First-principles data

compound  case  theory  remark  principal ²⁹Si hyperfine value (smallest in size) [MHz]  principal ²⁹Si hyperfine value (middle in size) [MHz]  principal ²⁹Si hyperfine value (largest in size) [MHz]
c-Si  (V_Si–In_Si) defect complex, charge -2, spin 1/2, about C2h symmetry, nucleus: Si with 4 Si at 2.35 to 2.37 Å, 2.35 Å from the atom with the most spin, mean of 4 alike  HSE06  the isotropic part lacks core polarization  2.66  3.07  -3.74